Computed values

Formula  Case  Functional  Remark  Result
CN overlayer on the Al/Cu-terminated η2-CuAl(001) surface, indexed with b < c < a  supercell area of 1.23 nm²  r2SCAN+rVV10//rev-vdW-DF2  not checked against measurements; the surface itself rearranges; at best metastable in rev-vdW-DF2; may be far too high, as forms that rebuild the surface were set aside  integral formation energy per adsorbate at 8.1 nm⁻² coverage, vs. CH4(g), NH3(g) and H2(g) 2.75 eV; integral formation energy per adsorbate at 10.6 nm⁻² coverage, vs. CH4(g), NH3(g) and H2(g) 3.11 eV
Rh(100) surface with an ethylcyclopentadienyl adlayer  supercell area of 1.82 nm²  rev-vdW-DF2  not checked against measurements; a forced packing, past saturation; lies above a mixture of thinner and denser layers in rev-vdW-DF2  adlayer formation energy per adsorbate at 3.3/nm², with gaseous CH4 and H2 as reference states 5.06 eV
an adlayer of atomic N on Al/Ru-terminated RuAl(110)  1.01 nm² cell  rev-vdW-DF2  not checked against measurements; the surface itself rearranges; may be far too high, as forms that rebuild the surface were set aside  average formation energy per adsorbate with respect to N2 gas, 14.8 adsorbates/nm² -0.12 eV; average formation energy per adsorbate with respect to N2 gas, 15.8 adsorbates/nm² 0.73 eV
CN adlayer/Al-terminated D0₂₃-ZrAl3(110)  supercell area of 1.47 nm²  r2SCAN+rVV10//rev-vdW-DF2  not checked against measurements; the surface itself rearranges; at best metastable in rev-vdW-DF2; lies above a mixture of thinner and denser layers in rev-vdW-DF2  integral formation energy per adsorbate at 5.4 nm⁻² coverage, vs. CH4(g), NH3(g) and H2(g) 2.42 eV
C/Ir(100) adlayer system with atomic C  supercell area of 1.19 nm²  RPBE//rev-vdW-DF2  -  adlayer formation energy per adsorbate at 0.8/nm², with gaseous CH4 and H2 as reference states 1.21 eV; adlayer formation energy per adsorbate at 3.4/nm², with gaseous CH4 and H2 as reference states 1.22 eV; adlayer formation energy per adsorbate at 5.0/nm², with gaseous CH4 and H2 as reference states 1.30 eV; adlayer formation energy per adsorbate at 6.7/nm², with gaseous CH4 and H2 as reference states 1.34 eV
adlayer of EtCp on Al-terminated NiAl(100)  supercell area of 1.49 nm²  r2SCAN+rVV10//rev-vdW-DF2  not checked against measurements  adlayer formation energy per adsorbate at 0.7/nm², with gaseous CH4 and H2 as reference states 5.40 eV; adlayer formation energy per adsorbate at 1.3/nm², with gaseous CH4 and H2 as reference states 5.43 eV; adlayer formation energy per adsorbate at 2.0/nm², with gaseous CH4 and H2 as reference states 5.48 eV; adlayer formation energy per adsorbate at 2.7/nm², with gaseous CH4 and H2 as reference states 5.61 eV; adlayer formation energy per adsorbate at 3.3/nm², with gaseous CH4 and H2 as reference states 6.20 eV; adlayer formation energy per adsorbate at 4.0/nm², with gaseous CH4 and H2 as reference states 6.59 eV
adlayer of atomic Al on Al/Cu-terminated θ-CuAl2(101)  supercell area of 1.41 nm²  RPBE//rev-vdW-DF2  not checked against measurements; lies above a mixture of thinner and denser layers in rev-vdW-DF2  E_form per adsorbate (mean, 6.4 nm⁻², μ_Al = bulk Al) 0.02 eV; E_form per adsorbate (mean, 8.5 nm⁻², μ_Al = bulk Al) 0.00 eV; E_form per adsorbate (mean, 10.7 nm⁻², μ_Al = bulk Al) -0.02 eV